First-principles data

According to PET-OMAD-S (machine-learned potential), In2Ga5PSb6 in R3m has a B0 of 47 GPa. According to GGA-PBEsol, Sc5AsS4 in Immm, no. 71 has a B0 of 106 GPa. At the SevenNet-0 (machine-learned potential) level, BaPdGa in P21/c shows a B0 of 27 GPa. At the MACE-MPA-0 (machine-learned potential) level, Y3NiAg2 in P4/mmm, no. 123 shows a B0 of 67 GPa. According to N12, Rb3CrH6 in Fm-3m, no. 225 has a B0 of 22 GPa. According to r²SCAN, Bi2CN2O2 in P-3m1, no. 164 has a B0 of 106 GPa. At the r²SCAN level, Pt8Cu in I4/mmm, no. 139 (on the lattice of Rh8Cu) shows a B0 of 422 GPa. At the HSE level, V2NbCu3 in P4/mmm, no. 123 (on the lattice of V2NbIr3) shows a B0 of 130 GPa. According to EAM (force field), Fe3CoPd4 in P4/mmm has a B0 of 179 GPa. At the GGA-PBEsol level, ZrCd3 in Pm-3m shows a B0 of 90 GPa. According to r²SCAN, Ca2Pt2Zn in Immm has a B0 of 88 GPa. At the GGA-PBEsol level, Ti3VRh4 in I4/mmm shows a B0 of 213 GPa.